{"compound": "Si•(Si₂Ge) dangling bond near the SiO2/Si0.5Ge0.5(001) interface with the Si0.5Ge0.5 held to the Si in-plane lattice", "system": "0.8 Å into the Si0.5Ge0.5 from interface 2, total charge 0, reaction: Si• + H2O → Si-OH + H", "method": "HSE06", "remark": "one path at one site in one model; the bonds that change differ from those named; the released atom ends up bonded, not free; an end point may not be fully relaxed; not checked against measurements", "initial-state energy on the reaction path, measured from the bare neutral dangling bond and isolated H2O [eV]": 0.29, "apparent activation energy relative to the separated neutral dangling bond and gas-phase H2O [eV]": 1.42, "energy of the final state with respect to the neutral dangling bond plus free H2O [eV]": -0.15}
{"compound": "three-coordinated Si defect (2 × Si, 1 × O neighbors) near the interface of Si(001) with HfO2", "system": "0.4 Å into the Si from interface 1, the upper (001) face of Si against HfO2, total charge 0, reaction: Si• + H2O → Si-OH + H", "method": "r2SCAN+rVV10", "remark": "one path at one site in one model; the released atom ends up bonded, not free; not checked against measurements", "initial-state energy on the reaction path, measured from the bare neutral dangling bond and isolated H2O [eV]": -0.60, "apparent activation energy relative to the separated neutral dangling bond and gas-phase H2O [eV]": 0.70, "energy of the final state with respect to the neutral dangling bond plus free H2O [eV]": -0.92}
{"compound": "trivalent Si center back-bonded to two N atoms and one O atom near the Si(001)/Si4O5N2 interface", "system": "1.9 Å into the amorphous Si4O5N2 from interface 1, total charge 0, reaction: Si• + H2O → Si-OH + H", "method": "r²SCAN", "remark": "one path at one site in one model; an end point may not be fully relaxed; the path dips below its start; not checked against measurements", "initial-state energy on the reaction path, measured from the bare neutral dangling bond and isolated H2O [eV]": -0.43}
{"compound": "near-interface Si dangling bond with three Si back-bonds at HfSiO4/Si(001)", "system": "0.6 Å into the Si from interface 1, the upper (001) face of Si against HfSiO4, total charge 0, reaction: Si• + H2O → Si-OH + H", "method": "RPBE", "remark": "one path at one site in one model; the released atom ends up bonded, not free; an end point may not be fully relaxed; the path dips below its start; the reactants have a lower arrangement; not checked against measurements", "initial-state energy on the reaction path, measured from the bare neutral dangling bond and isolated H2O [eV]": 0.56}
{"compound": "Ga DB (As_2O back-bonded) near Al2O3/GaAs(001) with Ga termination", "system": "0.8 Å into the GaAs from interface 1, the upper cation-terminated (001) face of GaAs against Al2O3, total charge 0, reaction: Ga• + H2O → Ga-OH + H", "method": "r2SCAN+rVV10", "remark": "one path at one site in one model; the released atom ends up bonded, not free; an end point may not be fully relaxed; the path dips below its start; not checked against measurements", "initial-state energy on the reaction path, measured from the bare neutral dangling bond and isolated H2O [eV]": -0.61}
{"compound": "near-interface Ge dangling bond with three Ge back-bonds at GeO2/Ge(001)", "system": "1.5 Å into the Ge from interface 2, total charge 0, reaction: Ge• + H2O → Ge-OH + H", "method": "RPBE", "remark": "one path at one site in one model; the released atom ends up bonded, not free; an end point may not be fully relaxed; not checked against measurements", "initial-state energy on the reaction path, measured from the bare neutral dangling bond and isolated H2O [eV]": 0.66}
{"compound": "near-interface Si dangling bond with three Si back-bonds at Al2O3/Si(001)", "system": "0.5 Å into the Si from interface 2, the lower (001) face of Si against Al2O3, total charge 0, reaction: Si• + H2O → Si-OH + H", "method": "LC-ωPBE", "remark": "one path at one site in one model; the released atom ends up bonded, not free; an end point may not be fully relaxed; the path dips below its start; not checked against measurements", "initial-state energy on the reaction path, measured from the bare neutral dangling bond and isolated H2O [eV]": 0.08}
{"compound": "near-interface Si dangling-bond defect backed by one N and two C at nitrided SiO2 on 4H-SiC(11-20)", "system": "0.6 Å into the 4H-SiC from interface 2, total charge 0, reaction: Si• + H2O → Si-OH + H", "method": "r2SCAN+rVV10", "remark": "one path at one site in one model; the bonds that change differ from those named; an end point may not be fully relaxed; the reactants have a lower arrangement; not checked against measurements", "initial-state energy on the reaction path, measured from the bare neutral dangling bond and isolated H2O [eV]": -0.41}
{"compound": "dangling bond of C3≡Si• type near the Al2O3/4H-SiC(0001) interface", "system": "0.8 Å into the 4H-SiC from interface 1, the Si face, (0001), of 4H-SiC against Al2O3, total charge 0, reaction: Si• + H2O → Si-OH + H", "method": "HISS", "remark": "one path at one site in one model; an end point may not be fully relaxed; not checked against measurements", "initial-state energy on the reaction path, measured from the bare neutral dangling bond and isolated H2O [eV]": 0.01}
{"compound": "near-interface Ge dangling bond with three Ge back-bonds at Al2O3/Ge(001)", "system": "0.6 Å into the Ge from interface 2, the lower (001) face of Ge against Al2O3, total charge 0, reaction: Ge• + H2O → Ge-OH + H", "method": "HSE06", "remark": "one path at one site in one model; the bonds that change differ from those named; the released atom ends up bonded, not free; not checked against measurements", "initial-state energy on the reaction path, measured from the bare neutral dangling bond and isolated H2O [eV]": -0.25, "apparent activation energy relative to the separated neutral dangling bond and gas-phase H2O [eV]": -0.22}
{"compound": "In dangling-bond defect (two In–As back bonds, one In–O) in the interfacial region of HfO2 on In-terminated InAs(001)", "system": "0.3 Å into the InAs from interface 1, the upper cation-terminated (001) face of InAs against HfO2, total charge 0, reaction: In• + H2O → In-OH + H", "method": "HSE06", "remark": "one path at one site in one model; the released atom ends up bonded, not free; an end point may not be fully relaxed; not checked against measurements", "initial-state energy on the reaction path, measured from the bare neutral dangling bond and isolated H2O [eV]": -0.21}
{"compound": "Si dangling orbital (•Si≡Ge2Si) in the near-interface region of HfO2/SiO2 on (001)-oriented Si0.75Ge0.25 strained to the Si lattice", "system": "0.6 Å into the Si0.75Ge0.25 from interface 4, the lower (001) face of Si0.75Ge0.25 against SiO2, total charge 0, reaction: Si• + H2O → Si-OH + H", "method": "r²SCAN", "remark": "one path at one site in one model; the released atom ends up bonded, not free; may include a change elsewhere in the stack; not checked against measurements", "initial-state energy on the reaction path, measured from the bare neutral dangling bond and isolated H2O [eV]": -0.04, "apparent activation energy relative to the separated neutral dangling bond and gas-phase H2O [eV]": 1.09, "energy of the final state with respect to the neutral dangling bond plus free H2O [eV]": -0.15}
{"compound": "Si dangling bond (three O back bonds) near the SiO2/Si(001) interface (model 2)", "system": "2.6 Å into the amorphous SiO2 from interface 1, total charge 0, reaction: Si• + H2O → Si-OH + H", "method": "LC-ωPBE", "remark": "one path at one site in one model; not checked against measurements", "initial-state energy on the reaction path, measured from the bare neutral dangling bond and isolated H2O [eV]": -0.10, "apparent activation energy relative to the separated neutral dangling bond and gas-phase H2O [eV]": 0.91, "energy of the final state with respect to the neutral dangling bond plus free H2O [eV]": -0.56}
{"compound": "dangling bond of N3≡Ga• type near the SiO2 interface with both polar faces of Al0.25Ga0.75N", "system": "0.6 Å into the Al0.25Ga0.75N from interface 1, the metal face, (0001), of Al0.25Ga0.75N against SiO2, total charge 0, reaction: Ga• + H2O → Ga-OH + H", "method": "r2SCAN+rVV10", "remark": "one path at one site in one model; the released atom ends up bonded, not free; may include a change elsewhere in the stack; the reactants have a lower arrangement; not checked against measurements", "initial-state energy on the reaction path, measured from the bare neutral dangling bond and isolated H2O [eV]": -1.70}